Computed values

gas-phase dissociative ionization e⁻ + As(vinyl)3 → As(vinyl)2⁺ + C2H3 + 2 e⁻ / B2GP-PLYP-D3(BJ)//ωB97X-D3(BJ) (remark: not checked against measurements) / thermochemical threshold Eth(0 K) 10.16 eV